Q: What does r²SCAN give for CrHfNaS4 (space group P2/m)?
A: The volume is 21.7 A^3/atom.

Task: estimate the r²SCAN result for yttrium monoselenide (YSe) (space group P63/mmc).
Answer: Y-site Vzz -1.66 ×10²¹ V/m² and Y quadrupolar asymmetry parameter ηQ 0.00

Task: estimate the r2SCAN+U+rVV10 result for Mn5FeO12 (space group C2/m).
Answer: hole effective mass at 2° from the a axis 2.5 m_e, hole effective mass along the b axis 4.6 m_e and mh at 2° to the (001) plane normal 40 m_e

Task: estimate the r²SCAN result for Zr4PtCu (space group P4/mmm).
Answer: volume-specific absorption cross-section σ_abs/V of a small sphere in H₂O (400–700 nm) 13 μm²/μm³ and volume-specific absorption cross-section σ_abs/V of a small sphere in H₂O (700–1350 nm) 4.5 μm²/μm³

Q: What does r²SCAN give for YbIn2S4 (space group Cccm)?
A: The volume is 23.9 A^3/atom.

Task: estimate the r2SCAN + SOC result for At6Cs2GdNa (space group Fm-3m).
Answer: Gd orbital moment for magnetization along the a axis 0.064 Bohr magnetons

Task: estimate the r²SCAN result for Sr2AuO2F (space group R-3m).
Answer: VB1–VB2 splitting 0.02 eV

Q: What does r²SCAN give for Ag6Ga (space group R-3)?
A: The real relative permittivity (n² − k²) at 633 nm is -19 and the ε″(633 nm) is 5.7.

Task: estimate the r²SCAN result for EuAt2·2H2O (space group C2/c).
Answer: magnetic moment per atom 0.78 μ_B/atom

Task: estimate the r²SCAN result for CaGe2O7Zr (space group C2).
Answer: average Bader volume of Ca 12.3 Å³, average Bader volume of Zr 10.4 Å³, average Bader volume of Ge 7.7 Å³ and average Bader volume of O 15.7 Å³

Task: estimate the r²SCAN result for IO8PaS2 (space group P-3m1).
Answer: electron band mass 4.90 m_e

Q: What does r²SCAN give for F2In (space group C2/c)?
A: The average Bader charge of In is 1.57 e and the average Bader charge of F is -0.79 e.